Computed values

| crystal | space group | case | theory | mean atomic volume [A^3/atom] |
|---|---|---|---|---|
| GaCo3Mn2 | Cmmm | - | r²SCAN | 11.8 |
| GaHgTeSeBr | Cm | - | r²SCAN+rVV10 | 30.5 |
| Ru3Ge | Pnma | - | r²SCAN | 13.8 |
| TbFe4Si2 | Pnnm | - | r²SCAN | 14.3 |
| MnMo2W2 | P4/nmm | - | r²SCAN | 15.2 |
| Ge3WN6 | P3m1 | - | r²SCAN | 10.8 |
| NiPdF4 | P-1 | - | r²SCAN+U | 12.7 |
| Y7B | C2/m | - | r²SCAN | 29.9 |
| TiNi2BaO6 | Cm | - | r²SCAN+U | 11.6 |
| RuTlO3 | Fd-3m | - | r²SCAN | 13.6 |
| ordered W0.5Mo0.5 | Cmmm | - | r²SCAN | 15.8 |
| Ga2ZrO3 | P21/c | - | r²SCAN | 13.5 |
| SnPbCa2Po3Te | Pmmm | - | r²SCAN+rVV10 | 34.3 |
| Zr3DyN2 | Imm2 | - | r²SCAN | 17.4 |
| In2IrCo3Hf2 | Pn-3m | - | r²SCAN | 15.9 |
| La2NiSnS6 | C2/m | - | r²SCAN+rVV10 | 22.5 |
| PdCuAgO2 | I4/mmm | - | r²SCAN | 12.4 |
| Fe4CaC3 | P4/mmm | - | r²SCAN | 11.2 |
| Gd2Ca2O5 | C2/m | - | r²SCAN | 14.3 |
| Cu2HfO3 | P21/c | - | r²SCAN | 13.1 |
| NiIn2O5 | C2/c | - | r²SCAN+U | 11.0 |
| Ba2V3PF24 | R3m | - | HSE | 15.8 |
| Pb2F3 | P63/mmc | - | r²SCAN+rVV10 | 19.6 |
| FrWCl7 | P-1 | no spin | r²SCAN | 31.0 |
| Sc5Si3 | I4/mcm | - | r²SCAN | 19.6 |
| RuTi2LaNa2O9 | P-3c1 | - | r²SCAN+U | 11.4 |
| Sn2MgSb2 | R-3m | - | r²SCAN+rVV10 | 28.0 |
| Sn3InV2 | Cmmm | - | r²SCAN | 21.8 |
| HfZn3O5 | Pca21 | - | r²SCAN | 11.9 |
| CoBi2Te5 | C2/m | - | r²SCAN+rVV10 | 30.1 |
| ScTeI7 | R-3 | - | r²SCAN+rVV10 | 39.9 |
| Sn2RuSe6 | C2/m | - | r²SCAN+rVV10 | 23.5 |